DFT results

We ran r²SCAN on α-AgVO3 (C2/c) and found that its crystal density is 4.76 g/cm^3, its energy above the convex hull of competing phases is 5 meV/atom and its E_coh is 5.06 eV/atom. When AgVO3 (orthorhombic) is measured, the density is 5200 kg/m³.
When Sr3CoO3I2 (No. 187) is calculated with r2SCAN+U, the crystal density is 4.81 g/cm^3 and the energy above the convex hull of competing phases is 21 meV/atom.
When KMnFeS3 (No. 20) is calculated with r2SCAN+rVV10, the crystal density is 2.98 g/cm^3, the energy above the convex hull of competing phases is 45 meV/atom and the E_coh is 4.10 eV/atom.
When CsPbI3 (caesium lead triiodide) (No. 2) is calculated with r2SCAN+rVV10, the crystal density is 4.92 g/cm^3 and the E_coh is 2.79 eV/atom.
When Sr2AuIn7 (No. 99) is calculated with r²SCAN, the crystal density is 7.08 g/cm^3, the energy above the convex hull of competing phases is -4 meV/atom, the E_coh is 2.87 eV/atom and the Fermi-level density of states is 0.24 per eV per atom.
We ran r2SCAN+rVV10 on OsTeSe (Pmn21) and found that its crystal density is 10.61 g/cm^3, its energy above the convex hull of competing phases is 36 meV/atom and its E_coh is 4.73 eV/atom.
When W4CoB (No. 97) is calculated with r²SCAN, the crystal density is 16.88 g/cm^3, the energy above the convex hull of competing phases is 152 meV/atom, the E_coh is 7.16 eV/atom and the Fermi-level density of states is 0.56 per eV per atom.
When Nb9Ru4Os3 (Pm-3m) is calculated with GGA-PBE, the crystal density is 11.55 g/cm^3, the E_coh is 7.39 eV/atom and the Fermi-level density of states is 0.98 per eV per atom.
When Cd3GaSb3 (Pna21) is calculated with r2SCAN+rVV10, the crystal density is 6.28 g/cm^3, the energy above the convex hull of competing phases is 111 meV/atom, the E_coh is 2.20 eV/atom and the Fermi-level density of states is 0.03 per eV per atom.
We ran r²SCAN on BaSrPdO3 (No. 44) and found that its crystal density is 6.44 g/cm^3, its energy above the convex hull of competing phases is 15 meV/atom and its E_coh is 4.97 eV/atom.
When BeAlB2 (No. 160) is calculated with r²SCAN, the crystal density is 2.60 g/cm^3, the E_coh is 4.87 eV/atom and the Fermi-level density of states is 0.20 per eV per atom.
We ran r²SCAN on Li2C (No. 12) and found that its crystal density is 1.45 g/cm^3, its energy above the convex hull of competing phases is 141 meV/atom, its E_coh is 3.53 eV/atom and its Fermi-level density of states is 0.16 per eV per atom.
When MnGaO3 (No. 12) is calculated with r2SCAN+U+rVV10, the crystal density is 5.24 g/cm^3.
We ran r²SCAN on Cs2SiP2 (Ibam) and found that its crystal density is 3.53 g/cm^3, its energy above the convex hull of competing phases is -133 meV/atom and its E_coh is 3.18 eV/atom.
When GdTe2O5Cl (No. 51) is calculated with r2SCAN+rVV10, the crystal density is 6.87 g/cm^3, the energy above the convex hull of competing phases is 39 meV/atom and the E_coh is 4.66 eV/atom.
We ran r2SCAN+rVV10 on Rb4SbBr (No. 123) and found that its crystal density is 3.05 g/cm^3, its energy above the convex hull of competing phases is 55 meV/atom and its E_coh is 2.22 eV/atom.